Computed values

optB88-vdW on rev-vdW-DF2 geometries gives an ordered monolayer of the phosphonic acid C12H27O3P (R-PO(OH)2 → RPO3H* + ½ H2, R = dodecyl) on pristine Al(111) (packing density 4.15 molecules/nm², 2 per supercell) (remark: this kind of calculation missed its lab check; such changes were mostly too negative; noisy by about 0.05 eV; a thicker slab binds a little more weakly) a Φ_coated − Φ_uncoated of -1.64 eV. r2SCAN on HSE06 geometries predicts that Pd_C in C (space group Fd-3m) (charge -2, spin 1, about C3v symmetry, nucleus: C with 4 C at 1.52 to 1.55 Å, 3.93 Å from the atom with the most spin, mean of 6 alike) has a spin density integrated over the atom's Voronoi cell of 0.029 electrons.